{"formula": "LaLuW3O12", "sg": "Cc", "xc": "r²SCAN", "mean distance from La to its 8 nearest neighbours [Å]": 2.490, "mean distance from Lu to its 8 nearest neighbours [Å]": 2.353}